compound; symmetry; case; functional; remark; result
Ag₄Au₂In₃; P1̄; -; r2SCAN; -; "zz component of the Au electric-field-gradient tensor in its principal axis system -4.16 ×10²¹ V/m²; quadrupole asymmetry parameter for gold 0.34; absolute value of the nuclear quadrupole coupling constant of gold 55.0 MHz; highest pure quadrupole resonance frequency of gold 28.0 MHz"
GaSnY₄; C2/c; -; r2SCAN; -; "magnetic Curie temperature 119 K; molecular-field ordering temperature 229 K; asymptotic Curie temperature 227 K"
tungsten disulfide (0001) (P6₃/mmc)/germanium dioxide (101̄0) (P3₁21) heterojunction; -; -; r2SCAN+rVV10 with HSE06 band edges; -; "band offset VBM(WS₂) − VBM(GeO₂) 4.03 eV; band offset CBM(WS₂) − CBM(GeO₂) 0.09 eV"
YAuSnTe3; P21/m; 197Au Mössbauer spectrum; r2SCAN+rVV10; -; "Au Mössbauer ΔEQ -0.88 mm/s; zz component of the Au electric-field-gradient tensor in its principal axis system -7.70 ×10²¹ V/m²; quadrupole asymmetry parameter for gold 0.70"
AlIn₃Sb₄; I4̄2m; Mn_{In}, site 4d at 0 0.5 0.25, in the growth that favours it most; r2SCAN+rVV10 with HSE06 band edges; further charges may be stable; "formation energy E_f of the defect with charge 0 for a Fermi level at the top of the valence band 0.98 eV; formation energy E_f of the defect with charge -1 for a Fermi level at the top of the valence band 1.11 eV"
gallium phosphide (110) (F4̄3m)/bismuth oxyselenide (103) (I4/mmm) heterojunction; -; -; r2SCAN+rVV10 with HSE06 band edges; -; band offset CBM(GaP) − CBM(Bi₂O₂Se) 1.82 eV
Al₅C₃N; P6₃/mmc; holes; HSE06 + spin-orbit coupling; -; "peak thermoelectric power factor per relaxation time at room temperature 11 ×10¹⁰ W/(m K² s); peak thermoelectric power factor per relaxation time at 600 K 36 ×10¹⁰ W/(m K² s); peak thermoelectric power factor per relaxation time at 900 K 59 ×10¹⁰ W/(m K² s)"
CrRh8; I4/mmm; -; r2SCAN; -; mean spins by Hirshfeld partitioning (Cr) 2.49 μB
Cl₁₁La₆Pt; C2/m; -; r2SCAN+rVV10; -; net spin moment 0.00 Bohr magnetons per atom
CdSeTe₄Zn₄; Imm2; -; r2SCAN+rVV10 and r2SCAN; -; hole polaron effective mass 0.41 m0
MoPt2-type CrNi₂; Immm; -; r2SCAN + spin-orbit coupling; -; "magnetocrystalline anisotropy energy per unit volume 0.055 MJ/m³; MAE 0.011 meV per magnetic atom"
AgAu₂Ca; P4/mmm; -; r2SCAN; -; "zz component of the Au electric-field-gradient tensor in its principal axis system -6.92 ×10²¹ V/m²; quadrupole asymmetry parameter for gold 0.00; absolute value of the nuclear quadrupole coupling constant of gold 91.5 MHz"
Zr2PdAu; Pmc21; -; r2SCAN; -; "zz component of the Au electric-field-gradient tensor in its principal axis system 25.9 ×10²¹ V/m²; quadrupole asymmetry parameter for gold 0.10"
1T-platinum disulfide; -; F_{S}; DD-RSH-CAM; -; "trap level Et − Ev (1+/0) 0.34 eV; trap depth Ec − Et (1+/0) 0.74 eV; trap level Et − Ev (0/1-) 0.78 eV; trap depth Ec − Et (0/1-) 0.29 eV"
Co₂Ir₂Rh; P3̄m1; -; r2SCAN + spin-orbit coupling; -; "local orbital moment on Ir for spin quantisation along the c axis -0.003 μ_B; Co orbital magnetic moment (spin quantization axis along a) 0.079 μ_B; Ir orbital magnetic moment (spin quantization axis along a) 0.003 μ_B"
BaLa₂O₅Zn; I4/mcm; K_{Ba}, in the growth that favours it most; r2SCAN with HSE06 band edges; -; E_form (EF at midgap) -0.59 eV
NPSc₃; Cmcm; -; r2SCAN; -; V/N 15.7 Å^3/atom
NiPt₄Rh₄; I4/mmm; -; r2SCAN + spin-orbit coupling; -; "local orbital moment on Ni for spin quantisation along the c axis 0.027 μ_B; local orbital moment on Rh for spin quantisation along the c axis 0.041 μ_B; local orbital moment on Pt for spin quantisation along the c axis 0.070 μ_B; Ni orbital magnetic moment (spin quantization axis along a) 0.027 μ_B; Rh orbital magnetic moment (spin quantization axis along a) 0.037 μ_B; Pt orbital magnetic moment (spin quantization axis along a) 0.079 μ_B"
Bi2PdAuO6; P21/c; -; r2SCAN; -; "absolute value of the nuclear quadrupole coupling constant of gold 161 MHz; highest pure quadrupole resonance frequency of gold 89.9 MHz"
Fe2Co5Pt5; C2/m; -; r2SCAN + spin-orbit coupling; -; "mL(Fe) with the spin axis along [0.26 0 1] 0.069 μ_B; mL(Fe) with the spin axis along [1 0 0.05] 0.060 μ_B"
Bi₅InLa₈; I4̄; -; r2SCAN; -; "magnetic Curie temperature 188 K; molecular-field ordering temperature 250 K; asymptotic Curie temperature 250 K; bandwidth of the spin-wave dispersion 438 meV"
La₄N₂S₃; Pnnm; electrons as charge carriers; r2SCAN + spin-orbit coupling; -; highest power factor normalised by the relaxation time at room temperature with a Seebeck coefficient of magnitude no less than 100 microvolts per K 5.4 ×10¹⁰ W/(m K² s)
SnSb₂Te₄/lead iodide van der Waals heterostructure; -; -; r2SCAN+rVV10 with HSE06 band edges; -; band offset CBM(SnSb₂Te₄) − CBM(PbI₂) -0.072 eV
Ba₆IrO₂; C2/m; -; r2SCAN+rVV10; -; "orbital-resolved DOS at EF for Ba 5d (eV⁻¹ per Ba atom) 0.46; orbital-resolved DOS at EF for Ir 5d (eV⁻¹ per Ir atom) 0.079; orbital-resolved DOS at EF for O 2p (eV⁻¹ per O atom) 0.034"